Relaxed structures from a DFT study of an adatom of Ga on free-standing monolayer 2H-WS2

They can include metastable forms and reference structures, such as a clean host or a free molecule. Learned potentials proposed many of the starting structures, and made any amorphous part.

A slab (GaS72W36, charge +1), relaxed in r2SCAN+rVV10:
109
Lattice="19.0199 0 0 -9.5099 16.4717 0 0 0 19" pbc="T T F"
S 3.168 1.834 6.944
S 6.34 1.831 6.934
S 9.511 1.831 6.934
S 12.683 1.834 6.943
S 1.588 4.577 6.946
S 4.756 4.577 6.937
S 7.925 4.577 6.932
S 11.094 4.577 6.937
S 14.262 4.577 6.945
S -3.173 7.317 6.945
S 0.003 7.316 6.945
S 3.172 7.32 6.938
S 6.34 7.321 6.933
S 9.509 7.321 6.932
S 12.678 7.32 6.938
S -4.756 10.064 6.935
S -1.584 10.061 6.938
S 1.586 10.064 6.935
S 4.756 10.065 6.933
S 7.924 10.065 6.932
S 11.093 10.065 6.933
S -6.342 12.81 6.934
S -3.17 12.81 6.933
S 0.002 12.81 6.933
S 3.173 12.811 6.934
S 6.342 12.81 6.937
S 9.509 12.809 6.937
S -7.93 15.555 6.944
S -4.759 15.558 6.937
S -1.584 15.557 6.932
S 1.59 15.558 6.936
S 4.762 15.556 6.944
S 7.926 15.553 6.945
S -0.002 1.832 6.966
S 15.854 1.832 6.966
S -1.585 4.572 6.966
W 3.169 0 8.505
W 6.341 0 8.496
W 9.511 0 8.496
W 12.682 0.001 8.504
W -1.584 2.746 8.526
W 4.76 2.747 8.502
W 7.925 2.747 8.496
W 11.091 2.747 8.501
W 1.597 2.757 8.515
W 14.254 2.757 8.514
W 0.016 5.494 8.515
W 3.178 5.495 8.507
W 6.343 5.492 8.497
W 9.507 5.492 8.497
W 12.672 5.494 8.506
W 15.834 5.494 8.515
W -1.585 8.234 8.506
W 1.589 8.238 8.503
W 4.758 8.237 8.498
W 7.925 8.235 8.496
W 11.091 8.236 8.498
W 14.26 8.238 8.502
W -3.171 10.98 8.497
W 0.001 10.981 8.498
W 3.172 10.98 8.497
W 6.34 10.978 8.498
W 9.509 10.977 8.497
W 12.678 10.979 8.497
W -4.755 13.725 8.497
W -1.584 13.726 8.495
W 1.587 13.726 8.497
W 4.756 13.722 8.501
W 7.925 13.718 8.506
W 11.095 13.721 8.502
W 6.346 16.456 8.514
W 9.506 16.456 8.515
S 0.025 1.816 10.08
S 3.184 1.83 10.069
S 6.345 1.829 10.061
S 9.506 1.829 10.06
S 12.667 1.83 10.069
S 15.825 1.816 10.079
S -1.585 4.604 10.079
S 1.603 4.586 10.08
S 4.765 4.578 10.065
S 7.925 4.576 10.06
S 11.085 4.577 10.065
S 14.246 4.585 10.079
S -3.177 7.332 10.07
S 0.007 7.332 10.07
S 3.178 7.327 10.066
S 6.343 7.322 10.061
S 9.507 7.321 10.06
S 12.672 7.327 10.065
S -4.757 10.07 10.062
S -1.585 10.07 10.062
S 1.587 10.07 10.062
S 4.756 10.065 10.061
S 7.924 10.062 10.06
S 11.093 10.065 10.061
S -6.337 12.807 10.061
S -3.169 12.812 10.059
S 0 12.812 10.059
S 3.168 12.808 10.061
S 6.338 12.802 10.065
S 9.512 12.801 10.065
S -7.918 15.544 10.069
S 4.749 15.545 10.068
S 7.925 15.536 10.079
S -4.751 15.554 10.061
S -1.584 15.556 10.058
S 1.583 15.555 10.061
Ga -1.584 2.746 12.068

A slab (GaS72W36, charge +1), relaxed in r2SCAN+rVV10:
109
Lattice="19.0199 0 0 -9.5099 16.4717 0 0 0 19" pbc="T T F"
S 0.004 1.832 6.903
S 3.172 1.833 6.888
S 6.341 1.831 6.882
S 9.51 1.83 6.883
S 12.679 1.833 6.89
S 15.846 1.832 6.905
S -1.585 4.575 6.893
S 1.589 4.575 6.888
S 4.757 4.576 6.882
S 7.925 4.576 6.88
S 11.094 4.575 6.884
S 14.261 4.575 6.89
S -3.171 7.318 6.887
S 0.001 7.318 6.887
S 3.171 7.321 6.882
S 6.341 7.32 6.88
S 9.509 7.319 6.881
S 12.678 7.32 6.884
S -4.756 10.064 6.883
S -1.585 10.064 6.883
S 1.586 10.066 6.883
S 4.756 10.065 6.883
S 7.925 10.064 6.884
S 11.094 10.064 6.883
S -6.342 12.81 6.886
S -3.17 12.811 6.882
S 0.002 12.812 6.883
S 3.173 12.812 6.887
S 6.342 12.808 6.889
S 9.508 12.807 6.889
S -7.926 15.556 6.892
S -4.756 15.558 6.885
S -1.584 15.557 6.882
S 1.588 15.558 6.887
S 4.757 15.557 6.894
S 7.925 15.552 6.904
W 6.342 0.001 8.446
W 9.509 0.001 8.447
W 4.761 2.747 8.448
W 7.925 2.747 8.444
W 3.175 5.494 8.449
W 6.342 5.491 8.444
W 9.508 5.491 8.445
W -1.585 8.235 8.448
W 1.587 8.236 8.447
W 4.757 8.235 8.445
W 7.925 8.233 8.445
W 11.093 8.234 8.446
W 14.263 8.235 8.448
W -3.17 10.98 8.445
W 0.001 10.981 8.445
W 3.171 10.979 8.447
W 6.339 10.975 8.45
W 9.51 10.975 8.449
W 12.679 10.978 8.447
W -4.755 13.726 8.447
W -1.584 13.726 8.445
W 1.586 13.726 8.448
W 3.172 0.002 8.452
W 12.679 0.002 8.455
W 11.09 2.747 8.45
W -1.584 2.754 8.459
W 1.601 2.754 8.456
W 14.25 2.754 8.459
W 0.003 5.491 8.454
W 12.675 5.493 8.451
W 15.846 5.491 8.455
W 4.757 13.723 8.455
W 7.925 13.709 8.458
W 11.094 13.722 8.453
W -9.502 16.467 8.459
W 6.334 16.467 8.46
S 0.008 1.834 10.019
S 3.185 1.833 10.016
S 6.345 1.83 10.009
S 9.505 1.83 10.01
S 12.666 1.833 10.018
S 15.845 1.834 10.02
S -1.585 4.586 10.021
S 1.595 4.586 10.017
S 4.761 4.578 10.01
S 7.924 4.576 10.008
S 11.089 4.578 10.012
S 14.255 4.586 10.019
S -3.172 7.325 10.012
S 0.002 7.325 10.012
S 3.173 7.324 10.01
S 6.341 7.319 10.008
S 9.508 7.319 10.009
S 12.676 7.324 10.011
S -4.755 10.066 10.009
S -1.585 10.067 10.009
S 1.585 10.066 10.009
S 4.753 10.061 10.01
S 7.925 10.058 10.011
S 11.096 10.061 10.01
S -6.337 12.807 10.011
S -3.169 12.811 10.008
S 0 12.811 10.009
S 3.168 12.807 10.012
S 6.336 12.798 10.018
S 9.515 12.797 10.017
S 7.926 15.549 10.02
S -7.915 15.55 10.02
S -4.75 15.555 10.01
S -1.585 15.556 10.008
S 1.581 15.556 10.012
S 4.747 15.551 10.021
Ga 17.437 0.915 12.12

A slab (GaS72W36, net moment 1 μB), relaxed in r2SCAN+rVV10:
109
Lattice="19.0199 0 0 -9.5099 16.4717 0 0 0 19" pbc="T T F"
S -0.003 1.828 6.938
S 3.171 1.834 6.922
S 6.34 1.829 6.918
S 9.509 1.829 6.918
S 12.676 1.834 6.919
S 15.853 1.829 6.94
S -1.585 4.571 6.928
S 1.582 4.573 6.929
S 4.756 4.575 6.921
S 7.925 4.575 6.917
S 11.094 4.575 6.921
S 14.269 4.573 6.928
S -3.171 7.315 6.927
S 0 7.314 6.929
S 3.169 7.32 6.922
S 6.341 7.321 6.919
S 9.509 7.321 6.919
S 12.681 7.32 6.923
S -4.755 10.062 6.924
S -1.585 10.06 6.923
S 1.584 10.062 6.924
S 4.756 10.064 6.922
S 7.925 10.065 6.921
S 11.094 10.064 6.922
S -6.342 12.81 6.922
S -3.17 12.808 6.921
S -0.001 12.808 6.921
S 3.171 12.81 6.922
S 6.341 12.811 6.923
S 9.508 12.811 6.925
S 7.926 15.548 6.908
S -7.933 15.556 6.928
S -4.76 15.556 6.924
S -1.586 15.554 6.919
S 1.589 15.556 6.924
S 4.762 15.556 6.927
W 3.167 0.006 8.487
W 6.341 -0.001 8.483
W 12.682 0.009 8.486
W 1.597 2.746 8.488
W 4.759 2.745 8.484
W 7.924 2.745 8.481
W 11.091 2.744 8.483
W 14.247 2.747 8.486
W -1.583 2.755 8.501
W -3.167 5.487 8.495
W -0.003 5.485 8.496
W 3.174 5.494 8.488
W 6.343 5.49 8.482
W 9.506 5.491 8.482
W 12.677 5.491 8.487
W -1.587 8.233 8.491
W 1.587 8.233 8.488
W 4.755 8.232 8.484
W 7.925 8.234 8.483
W 11.093 8.233 8.484
W 14.264 8.233 8.488
W -3.168 10.978 8.486
W -0.003 10.979 8.486
W 3.171 10.979 8.485
W 6.342 10.979 8.485
W 9.509 10.978 8.485
W 12.678 10.98 8.485
W -4.756 13.722 8.485
W -1.585 13.725 8.484
W 1.584 13.722 8.484
W 4.756 13.723 8.486
W 7.923 13.73 8.491
W 11.095 13.723 8.487
W 6.368 16.448 8.488
W -0.001 16.469 8.482
W 9.483 16.453 8.49
S 6.343 1.829 10.046
S 9.506 1.829 10.045
S 4.762 4.574 10.047
S 7.925 4.575 10.046
S 11.088 4.575 10.047
S 6.342 7.32 10.047
S 9.508 7.32 10.047
S 12.677 7.321 10.05
S -4.756 10.065 10.048
S 1.585 10.065 10.048
S 4.756 10.063 10.046
S 7.925 10.063 10.047
S 11.093 10.063 10.047
S -6.34 12.809 10.049
S -3.169 12.81 10.048
S -0.001 12.81 10.048
S 3.169 12.809 10.047
S -7.929 15.551 10.048
S -4.756 15.555 10.045
S -1.585 15.555 10.046
S 1.586 15.556 10.044
S 4.759 15.551 10.046
S 0.013 1.817 10.066
S 3.182 1.832 10.053
S 12.667 1.832 10.053
S 15.837 1.817 10.065
S -1.586 4.583 10.072
S 1.593 4.576 10.055
S 14.258 4.575 10.055
S -3.173 7.323 10.057
S 0.002 7.323 10.056
S 3.173 7.322 10.051
S -1.585 10.065 10.052
S 6.338 12.807 10.051
S 9.51 12.807 10.051
S 7.925 15.549 10.079
Ga 17.42 2.332 12.092

A slab (GaS72W36, net moment 1 μB), relaxed in r2SCAN+rVV10:
109
Lattice="19.0199 0 0 -9.5099 16.4717 0 0 0 19" pbc="T T F"
S -0.001 1.827 7.016
S 3.173 1.831 6.991
S 6.34 1.829 6.986
S 9.508 1.829 6.98
S 12.676 1.829 6.985
S 15.844 1.83 6.989
S -1.59 4.57 6.991
S 1.586 4.569 6.992
S 4.755 4.575 6.986
S 7.923 4.574 6.98
S 11.092 4.573 6.979
S 14.261 4.574 6.985
S -3.172 7.318 6.982
S -0.002 7.316 6.985
S 3.168 7.318 6.982
S 6.338 7.318 6.98
S 9.508 7.318 6.98
S 12.676 7.318 6.98
S -4.757 10.064 6.982
S -1.588 10.063 6.981
S 1.583 10.063 6.981
S 4.753 10.064 6.982
S 7.922 10.062 6.985
S 11.092 10.061 6.985
S -6.346 12.808 6.991
S -3.174 12.81 6.985
S -0.002 12.81 6.981
S 3.17 12.81 6.985
S 6.343 12.808 6.991
S 9.508 12.804 6.989
S -7.927 15.555 7.016
S -4.758 15.559 6.992
S -1.587 15.554 6.982
S 1.583 15.554 6.982
S 4.754 15.559 6.991
S 7.924 15.555 7.015
W 6.344 -0.002 8.547
W 9.508 0 8.542
W 12.673 -0.002 8.546
W 7.927 2.746 8.543
W 11.089 2.746 8.542
W 3.171 5.493 8.547
W 6.342 5.49 8.543
W 9.508 5.488 8.541
W 12.674 5.49 8.542
W 15.844 5.493 8.546
W -1.588 8.234 8.543
W 1.583 8.234 8.543
W 4.754 8.232 8.543
W 7.923 8.229 8.543
W 11.092 8.229 8.542
W 14.261 8.233 8.542
W -3.172 10.978 8.543
W -0.002 10.979 8.541
W 3.167 10.978 8.543
W 6.335 10.974 8.547
W 12.68 10.974 8.546
W -4.756 13.723 8.55
W -1.586 13.724 8.543
W 1.582 13.724 8.543
W 4.752 13.725 8.55
W 3.183 0.015 8.559
W 15.832 0.015 8.557
W 19.018 -0.002 8.57
W 1.606 2.747 8.559
W 4.759 2.747 8.551
W 14.257 2.746 8.55
W 17.41 2.747 8.558
W -0.002 5.489 8.55
W 9.507 10.972 8.551
W 7.931 13.703 8.557
W 11.085 13.702 8.558
S 3.188 1.839 10.125
S 6.349 1.83 10.107
S 9.508 1.829 10.104
S 12.668 1.83 10.106
S 15.829 1.838 10.123
S -0.002 1.865 10.118
S -1.595 4.585 10.111
S 1.59 4.585 10.111
S 4.76 4.581 10.107
S 7.925 4.575 10.104
S 11.091 4.574 10.103
S 14.256 4.581 10.107
S -3.174 7.323 10.105
S -0.003 7.323 10.105
S 3.169 7.323 10.105
S 6.339 7.318 10.104
S 9.508 7.316 10.103
S 12.676 7.318 10.104
S -4.754 10.06 10.105
S -1.587 10.064 10.103
S 1.582 10.064 10.103
S 4.75 10.061 10.105
S 7.919 10.054 10.107
S 11.096 10.053 10.107
S -6.336 12.797 10.111
S -3.168 12.806 10.105
S -0.002 12.809 10.103
S 3.164 12.807 10.105
S 6.332 12.797 10.11
S 9.508 12.787 10.124
S -7.895 15.535 10.117
S 7.891 15.537 10.116
S -4.743 15.555 10.111
S -1.582 15.553 10.105
S 1.579 15.553 10.105
S 4.739 15.555 10.111
Ga -9.509 16.469 12.021

A slab (GaS72W36, net moment 1 μB), relaxed in r2SCAN+rVV10:
109
Lattice="19.0199 0 0 -9.5099 16.4717 0 0 0 19" pbc="T T F"
S 0.01 1.835 6.99
S 3.177 1.834 6.985
S 6.345 1.834 6.98
S 9.513 1.834 6.985
S 12.681 1.836 6.99
S 15.855 1.832 7.016
S -1.577 4.574 6.992
S 1.592 4.579 6.985
S 4.76 4.578 6.979
S 7.93 4.578 6.979
S 11.098 4.58 6.985
S 14.267 4.574 6.992
S -3.165 7.321 6.985
S 0.005 7.323 6.982
S 3.176 7.322 6.98
S 6.345 7.323 6.979
S 9.514 7.323 6.98
S 12.685 7.323 6.982
S -4.751 10.068 6.981
S -1.579 10.068 6.98
S 1.59 10.069 6.982
S 4.76 10.066 6.985
S 7.931 10.066 6.985
S 11.1 10.069 6.982
S -6.337 12.815 6.985
S -3.165 12.815 6.98
S 0.008 12.815 6.984
S 3.18 12.813 6.992
S 6.346 12.808 6.99
S 9.511 12.813 6.992
S -7.922 15.563 6.992
S -4.75 15.559 6.982
S -1.58 15.559 6.982
S 1.592 15.564 6.992
S 4.761 15.56 7.016
S 7.93 15.559 7.016
W 3.181 0.003 8.547
W 6.345 0.004 8.542
W 9.509 0.004 8.546
W 4.764 2.75 8.542
W 7.926 2.75 8.542
W 0.008 5.497 8.547
W 3.179 5.495 8.542
W 6.345 5.493 8.54
W 9.511 5.495 8.542
W 12.682 5.497 8.547
W -4.75 8.239 8.543
W -1.579 8.239 8.542
W 1.592 8.237 8.542
W 4.76 8.234 8.542
W 7.93 8.233 8.542
W 11.098 8.237 8.542
W -6.334 10.983 8.543
W -3.165 10.984 8.541
W 0.005 10.983 8.542
W 3.173 10.978 8.546
W 9.517 10.979 8.547
W -4.749 13.729 8.543
W -1.58 13.729 8.542
W 1.59 13.728 8.55
W 0.02 0.021 8.559
W 12.67 0.021 8.558
W 15.855 0.003 8.57
W -1.557 2.751 8.558
W 1.596 2.751 8.551
W 11.093 2.752 8.551
W 14.247 2.753 8.559
W -3.165 5.494 8.55
W 6.345 10.975 8.551
W -7.919 13.728 8.55
W 4.769 13.707 8.558
W 7.923 13.707 8.559
S 0.025 1.844 10.125
S 3.186 1.835 10.107
S 6.345 1.834 10.103
S 9.504 1.835 10.107
S 12.665 1.845 10.124
S 15.855 1.869 10.119
S -1.572 4.59 10.111
S 1.597 4.586 10.107
S 4.762 4.579 10.103
S 7.928 4.579 10.103
S 11.092 4.587 10.107
S 14.263 4.59 10.111
S -3.165 7.328 10.105
S 0.006 7.328 10.104
S 3.176 7.322 10.103
S 6.345 7.32 10.103
S 9.514 7.322 10.104
S 12.684 7.328 10.104
S -4.749 10.069 10.103
S -1.58 10.069 10.102
S 1.587 10.065 10.104
S 4.757 10.058 10.107
S 7.934 10.058 10.107
S 11.104 10.065 10.105
S -6.33 12.811 10.105
S -3.165 12.813 10.102
S 0.001 12.811 10.104
S 3.169 12.801 10.11
S 6.345 12.79 10.124
S 9.522 12.801 10.111
S 4.729 15.541 10.117
S 7.961 15.541 10.119
S -7.906 15.56 10.111
S -4.745 15.558 10.105
S -1.584 15.558 10.104
S 1.576 15.56 10.11
Ga 15.852 0.001 12.021

A slab (GaS72W36, net moment 1 μB), relaxed in r2SCAN+rVV10:
109
Lattice="19.0199 0 0 -9.5099 16.4717 0 0 0 19" pbc="T T F"
S 0 1.83 7.016
S 3.168 1.834 6.991
S 6.34 1.83 6.981
S 9.51 1.83 6.981
S 12.682 1.834 6.992
S 15.851 1.83 7.016
S -1.585 4.574 7.016
S 1.59 4.578 6.989
S 4.757 4.576 6.985
S 7.925 4.576 6.979
S 11.094 4.576 6.985
S 14.261 4.578 6.989
S -3.172 7.316 6.991
S 0.003 7.317 6.991
S 3.172 7.322 6.985
S 6.34 7.321 6.978
S 9.51 7.321 6.978
S 12.679 7.321 6.985
S -4.755 10.065 6.981
S -1.585 10.063 6.984
S 1.585 10.065 6.981
S 4.756 10.065 6.979
S 7.925 10.066 6.978
S 11.094 10.065 6.979
S -6.34 12.811 6.981
S -3.171 12.811 6.98
S 0.001 12.81 6.98
S 3.17 12.811 6.981
S 6.34 12.809 6.985
S 9.51 12.809 6.985
S -7.929 15.556 6.991
S -4.757 15.558 6.984
S -1.585 15.557 6.98
S 1.587 15.558 6.984
S 4.76 15.556 6.992
S 7.925 15.551 6.989
W 3.171 -0.001 8.549
W 6.341 0 8.542
W 9.509 0 8.542
W 12.679 -0.001 8.55
W 4.761 2.746 8.546
W 7.925 2.747 8.541
W 11.09 2.746 8.546
W 6.344 5.493 8.542
W 9.506 5.493 8.542
W -4.758 8.24 8.546
W -1.585 8.237 8.549
W 1.589 8.24 8.546
W 4.759 8.238 8.542
W 7.925 8.236 8.54
W 11.091 8.238 8.541
W -3.17 10.982 8.542
W 0 10.982 8.542
W 3.172 10.98 8.541
W 6.341 10.976 8.542
W 9.51 10.976 8.541
W 12.679 10.98 8.541
W -7.922 13.721 8.546
W -4.754 13.726 8.542
W -1.585 13.726 8.54
W 1.584 13.726 8.542
W 4.753 13.721 8.546
W -1.585 2.745 8.57
W 1.6 2.763 8.558
W 14.25 2.763 8.558
W 0.024 5.494 8.558
W 3.176 5.494 8.55
W 12.674 5.494 8.55
W 15.827 5.494 8.558
W 7.925 13.719 8.55
W 6.348 16.449 8.558
W 9.502 16.449 8.558
S 0.032 1.811 10.117
S 3.184 1.831 10.11
S 6.345 1.829 10.104
S 9.506 1.829 10.104
S 12.666 1.83 10.111
S 15.818 1.811 10.117
S -1.585 4.612 10.118
S 1.605 4.587 10.124
S 4.766 4.577 10.106
S 7.925 4.577 10.103
S 11.085 4.578 10.106
S 14.245 4.587 10.124
S -3.177 7.332 10.11
S 0.008 7.332 10.11
S 3.178 7.329 10.106
S 6.343 7.322 10.102
S 9.508 7.322 10.102
S 12.673 7.329 10.106
S -4.756 10.07 10.104
S -1.585 10.071 10.104
S 1.586 10.07 10.104
S 4.757 10.065 10.103
S 7.925 10.063 10.102
S 11.094 10.065 10.103
S -6.336 12.808 10.104
S -3.169 12.811 10.102
S 0 12.811 10.102
S 3.167 12.808 10.104
S 6.337 12.8 10.106
S 9.514 12.801 10.106
S -7.918 15.544 10.11
S 4.749 15.544 10.111
S 7.925 15.533 10.124
S -4.75 15.554 10.104
S -1.585 15.556 10.102
S 1.581 15.554 10.104
Ga -1.585 2.744 12.022

A slab (GaS72W36, charge +1), relaxed in HSE06:
109
Lattice="18.9535 0 0 -9.4768 16.4142 0 0 0 19" pbc="T T F"
S -0.003 1.826 6.936
S 3.155 1.828 6.912
S 6.317 1.825 6.901
S 9.478 1.825 6.901
S 12.641 1.828 6.913
S 15.799 1.827 6.937
S -1.579 4.555 6.937
S 1.58 4.56 6.915
S 4.738 4.56 6.904
S 7.898 4.56 6.899
S 11.057 4.56 6.904
S 14.215 4.56 6.916
S -3.16 7.289 6.913
S 0.002 7.289 6.913
S 3.159 7.294 6.904
S 6.318 7.295 6.898
S 9.477 7.295 6.898
S 12.635 7.294 6.904
S -4.739 10.029 6.901
S -1.579 10.026 6.904
S 1.58 10.029 6.901
S 4.739 10.03 6.899
S 7.897 10.031 6.898
S 11.056 10.03 6.898
S -6.319 12.766 6.901
S -3.159 12.766 6.899
S 0.002 12.766 6.899
S 3.161 12.767 6.901
S 6.319 12.767 6.904
S 9.476 12.767 6.904
S -7.903 15.504 6.912
S -4.742 15.504 6.903
S -1.579 15.503 6.899
S 1.584 15.505 6.904
S 4.745 15.504 6.912
S 7.898 15.502 6.915
W 3.158 0.001 8.468
W 6.318 0 8.459
W 9.477 0 8.459
W 12.637 0 8.468
W -1.578 2.736 8.494
W 1.59 2.746 8.48
W 4.742 2.737 8.464
W 7.898 2.737 8.458
W 11.053 2.737 8.465
W 14.206 2.746 8.481
W 0.014 5.475 8.481
W 3.166 5.475 8.469
W 6.32 5.473 8.458
W 9.475 5.473 8.459
W 12.63 5.475 8.469
W 15.781 5.475 8.48
W -1.579 8.206 8.469
W 1.583 8.209 8.465
W 4.741 8.208 8.459
W 7.897 8.207 8.456
W 11.054 8.208 8.458
W 14.212 8.209 8.464
W -6.319 10.942 8.458
W -3.159 10.943 8.459
W 0.001 10.943 8.459
W 3.16 10.942 8.458
W 6.318 10.94 8.458
W 9.476 10.94 8.458
W -7.896 13.674 8.464
W -4.738 13.678 8.459
W -1.579 13.678 8.457
W 1.58 13.678 8.459
W 4.739 13.675 8.464
W 7.898 13.672 8.468
W 6.323 16.401 8.48
W 9.474 16.401 8.48
S 0.025 1.81 10.041
S 3.174 1.823 10.028
S 6.323 1.823 10.019
S 9.472 1.823 10.019
S 12.622 1.823 10.029
S 15.772 1.81 10.042
S -1.579 4.587 10.042
S 1.599 4.57 10.038
S 4.748 4.562 10.022
S 7.898 4.561 10.017
S 11.047 4.562 10.023
S 14.197 4.57 10.039
S -3.165 7.308 10.029
S 0.007 7.308 10.029
S 3.166 7.302 10.023
S 6.321 7.297 10.016
S 9.474 7.297 10.017
S 12.628 7.302 10.023
S -4.74 10.035 10.019
S -1.579 10.036 10.02
S 1.582 10.035 10.019
S 4.74 10.03 10.017
S 7.897 10.028 10.016
S 11.055 10.03 10.017
S -6.315 12.762 10.019
S -3.158 12.767 10.016
S 0 12.767 10.016
S 3.157 12.763 10.019
S 6.316 12.757 10.022
S 9.48 12.757 10.022
S -7.889 15.49 10.028
S -4.734 15.5 10.019
S -1.579 15.501 10.016
S 1.576 15.5 10.02
S 4.731 15.49 10.029
S 7.898 15.481 10.038
Ga -1.576 2.734 12.102

A slab (GaS72W36, charge +1), relaxed in HSE06:
109
Lattice="18.9535 0 0 -9.4768 16.4142 0 0 0 19" pbc="T T F"
S 6.318 1.825 6.846
S 9.477 1.825 6.846
S 4.74 4.56 6.848
S 7.898 4.56 6.845
S 11.056 4.56 6.848
S -3.16 7.293 6.848
S 0.001 7.293 6.848
S 3.16 7.295 6.846
S 6.319 7.295 6.845
S 9.476 7.295 6.845
S 12.635 7.295 6.846
S -4.739 10.03 6.845
S -1.579 10.029 6.844
S 1.581 10.03 6.845
S 4.74 10.03 6.846
S 7.897 10.03 6.847
S 11.055 10.03 6.846
S -6.32 12.767 6.848
S -3.159 12.767 6.844
S 0.002 12.767 6.844
S 3.163 12.767 6.848
S -4.74 15.505 6.848
S -1.579 15.504 6.844
S 1.582 15.505 6.848
S 0.004 1.826 6.866
S 3.16 1.828 6.853
S 12.636 1.828 6.853
S 15.792 1.827 6.866
S -1.579 4.559 6.855
S 1.583 4.559 6.853
S 14.212 4.559 6.853
S 6.322 12.764 6.853
S 9.474 12.764 6.853
S -7.898 15.503 6.855
S 4.741 15.503 6.855
S 7.898 15.498 6.866
W 3.161 0.003 8.411
W 6.319 0.001 8.404
W 9.477 0.001 8.405
W 12.635 0.002 8.412
W -1.578 2.744 8.417
W 1.593 2.743 8.417
W 4.743 2.738 8.408
W 7.898 2.737 8.404
W 11.053 2.738 8.409
W 14.203 2.743 8.417
W 0.003 5.472 8.412
W 3.163 5.474 8.408
W 6.32 5.472 8.405
W 9.476 5.472 8.405
W 12.632 5.474 8.409
W 15.792 5.472 8.412
W -4.74 8.207 8.405
W -1.579 8.207 8.405
W 1.581 8.208 8.405
W 4.74 8.207 8.404
W 7.898 8.205 8.405
W 11.055 8.206 8.404
W -6.318 10.941 8.404
W -3.159 10.942 8.402
W 0.001 10.943 8.402
W 3.16 10.942 8.405
W 6.318 10.938 8.409
W 9.477 10.938 8.408
W -7.897 13.675 8.411
W -4.738 13.678 8.405
W -1.579 13.679 8.402
W 1.58 13.679 8.405
W 4.74 13.676 8.412
W 7.898 13.664 8.417
W -9.469 16.411 8.417
W 6.312 16.411 8.417
S 0.005 1.826 9.973
S 3.173 1.826 9.971
S 6.323 1.824 9.964
S 9.473 1.824 9.964
S 12.623 1.826 9.971
S 15.792 1.826 9.973
S -1.579 4.571 9.973
S 1.588 4.57 9.971
S 4.744 4.563 9.966
S 7.898 4.56 9.963
S 11.051 4.563 9.966
S 14.207 4.571 9.972
S -3.16 7.3 9.965
S 0.002 7.3 9.965
S 3.161 7.299 9.964
S 6.319 7.295 9.963
S 9.476 7.295 9.963
S 12.634 7.299 9.964
S -4.737 10.031 9.962
S -1.579 10.032 9.961
S 1.579 10.032 9.962
S 4.737 10.027 9.964
S 7.897 10.025 9.966
S 11.059 10.027 9.964
S -6.314 12.763 9.965
S -3.157 12.766 9.961
S 0 12.766 9.961
S 3.156 12.763 9.965
S 6.314 12.754 9.971
S 9.482 12.754 9.971
S -7.887 15.497 9.973
S -4.733 15.501 9.965
S -1.579 15.501 9.962
S 1.576 15.501 9.965
S 4.73 15.497 9.973
S 7.898 15.498 9.973
Ga 17.375 0.913 12.156

A slab (GaS72W36, net moment 1 μB), relaxed in HSE06:
109
Lattice="18.9535 0 0 -9.4768 16.4142 0 0 0 19" pbc="T T F"
S 0.001 1.824 6.99
S 3.165 1.825 6.963
S 6.321 1.824 6.957
S 9.478 1.825 6.951
S 12.635 1.824 6.957
S 15.792 1.826 6.963
S -1.582 4.556 6.964
S 1.583 4.556 6.964
S 4.74 4.56 6.957
S 7.898 4.559 6.95
S 11.057 4.559 6.95
S 14.214 4.561 6.957
S -3.158 7.295 6.954
S 0 7.293 6.957
S 3.159 7.295 6.953
S 6.319 7.294 6.951
S 9.477 7.295 6.95
S 12.635 7.295 6.951
S -4.738 10.031 6.954
S -1.58 10.031 6.953
S 1.58 10.031 6.953
S 4.738 10.031 6.954
S 7.897 10.029 6.957
S 11.057 10.029 6.957
S -6.322 12.766 6.964
S -3.161 12.768 6.957
S 0.001 12.768 6.953
S 3.162 12.768 6.957
S 6.323 12.766 6.964
S 9.477 12.762 6.963
S -7.897 15.503 6.99
S -4.739 15.506 6.964
S -1.579 15.502 6.954
S 1.581 15.502 6.954
S 4.742 15.507 6.965
S 7.899 15.503 6.99
W 0.001 0 8.54
W 3.176 0.017 8.527
W 6.324 -0.001 8.514
W 9.478 0.001 8.509
W 12.631 0 8.514
W 15.78 0.018 8.527
W 1.605 2.74 8.527
W 4.746 2.739 8.517
W 7.902 2.738 8.509
W 11.053 2.738 8.509
W 14.21 2.739 8.518
W 17.352 2.741 8.527
W -3.161 5.476 8.514
W 0.001 5.472 8.517
W 3.162 5.476 8.514
W 6.322 5.473 8.508
W 9.477 5.471 8.507
W 12.632 5.473 8.509
W -4.74 8.206 8.509
W -1.58 8.209 8.51
W 1.58 8.208 8.51
W 4.74 8.206 8.509
W 7.897 8.202 8.509
W 11.056 8.203 8.509
W -6.315 10.938 8.514
W -3.158 10.942 8.51
W 0 10.943 8.508
W 3.158 10.942 8.51
W 6.315 10.938 8.514
W 9.476 10.935 8.518
W -4.737 13.678 8.518
W -1.578 13.678 8.51
W 1.579 13.678 8.51
W 4.738 13.678 8.518
W 7.905 13.656 8.527
W 11.049 13.656 8.527
S 3.182 1.836 10.087
S 6.33 1.826 10.068
S 9.478 1.825 10.065
S 12.626 1.826 10.069
S 15.775 1.836 10.086
S 0.001 1.86 10.081
S -1.587 4.573 10.074
S 1.588 4.572 10.074
S 4.746 4.568 10.068
S 7.9 4.561 10.065
S 11.055 4.561 10.065
S 14.208 4.568 10.069
S -3.16 7.3 10.067
S 0 7.301 10.067
S 3.16 7.3 10.067
S 6.319 7.294 10.065
S 9.477 7.292 10.064
S 12.634 7.294 10.065
S -4.735 10.027 10.067
S -1.579 10.031 10.065
S 1.579 10.031 10.065
S 4.735 10.027 10.067
S 7.893 10.02 10.069
S 11.06 10.02 10.069
S 9.477 12.742 10.086
S -6.311 12.753 10.074
S -3.154 12.764 10.067
S 0.001 12.766 10.066
S 3.155 12.764 10.068
S 6.311 12.753 10.074
S -7.866 15.485 10.082
S -4.723 15.502 10.074
S -1.574 15.501 10.067
S 1.576 15.501 10.067
S 4.725 15.503 10.074
S 7.868 15.485 10.082
Ga 0.001 0.003 12.05
